First-principles data

Q: What does DFT-PBE give for Y5Si3Ge in P63/mcm?
A: The lowest optical phonon at the zone centre (negative if imaginary) is 52.37 cm⁻¹.

Task: estimate the HSE06@PBE result for SnSi7C8 in Cm (at 3 GPa).
Answer: theoretical smallest direct gap 2.607 eV